First-principles data

second transition state in the aqueous cleavage of the Ge-S bond of Ge(OH)3-SGeH3 (a cluster model of sulfur-passivated germanium) by OH⁻, 3 further explicit waters, etchant at 1 mol/L, associative path; at this point: Ge-S breaks by ωB97M-V/SMD//B3LYP-D4 => Wiberg bond order (WBO) of the germanium–sulfur bond to the leaving group 0.29, IAO partial charge of the central Ge 1.66 e, IAO-derived partial atomic charge on the S being displaced -0.76 e
the fourth transition state in the aqueous oxidation of the Ge-S bond of GeH2(OH)-SGeH3 (a cluster model of GeS2) by H2O2, 3 further explicit waters, etchant at 1 mol/L, multistep oxidation; at this point: Ge-S breaks and H transfer by ωB97M-V/SMD//B3LYP-D4 => Wiberg bond order (WBO) of the germanium–sulfur bond to the leaving group 0.17, IAO partial charge of the central Ge 1.11 e, IAO-derived partial atomic charge on the S being displaced 0.15 e
first transition state in the aqueous cleavage of the Ge-S bond of Ge(OH)3-SGeH3 (a cluster model of sulfur-passivated germanium) by acid hydrolysis with H3O⁺, 3 further explicit waters, etchant at 1 mol/L, associative path; at this point: Ge-O forms and 2 H transfers by ωB97M-V/SMD//B3LYP-D4 => Wiberg bond order (WBO) of the germanium–sulfur bond to the leaving group 0.65, IAO partial charge of the central Ge 1.58 e, IAO-derived partial atomic charge on the S being displaced -0.28 e, Wiberg bond index of the forming Ge–O bond 0.36